{"formula": "trigonal Zr7Li2S9", "sg": "#164", "xc": "r²SCAN", "ρ_calc [g/cm3]": 4.89, "energy relative to competing phases [meV/atom]": 36, "atomization energy per atom [eV atom⁻¹]": 5.64, "total DOS at the Fermi energy [per eV per atom]": 0.31}